{"compound": "Ti2AlN", "space_group": "P63/mmc", "system": "C migration by the interstitial mechanism, at rest C takes a site of N and pushes that atom out", "method": "PBEsol on rescaled r2SCAN geometries", "remark": "not checked against measurements; the lowest interstitial has a host atom off its site, which may take a high barrier to reach; in the undisturbed crystal it would dissolve less, bind to vacancies more strongly and perhaps move faster; reaching this path from the most stable site may cost more", "diffusion barrier in the (001) plane without zero-point correction [eV]": 1.80, "Em in the (001) plane (incl. r2SCAN ZPE) [eV]": 1.74}
{"compound": "the reaction AlCl3* → AlCl2* + Cl* on Al-terminated θ-CuAl2(001) precovered with 1.1 iPr-amd per nm²", "system": "1.83 nm² cell, iPr-amd: N,N'-diisopropylacetamidinate", "method": "optB88-vdW//rev-vdW-DF2", "remark": "the same calculation in rev-vdW-DF2 missed its lab check on clean surfaces' barriers; the clean surface's cell may differ in width", "change in transition-state energy from the clean surface, with both energies relative to the gas [eV]": -0.26}
{"compound": "cubic boron phosphide", "system": "Au atom occupying a B lattice site (Au_B)", "method": "HSE06", "lowest stable charge state [e]": -1}
{"compound": "Nb", "space_group": "Im-3m", "system": "Pt on Nb's site at the 1/2⟨111⟩ edge dislocation, Burgers vector 1/2⟨111⟩, line along ⟨112⟩, glide plane (110), one defect per 8.0 Å of line", "method": "PBEsol", "remark": "the same calculation in r2SCAN missed its lab check in other metals", "segregation energy to the dislocation, sign chosen so that positive means attraction [eV]": 0.06}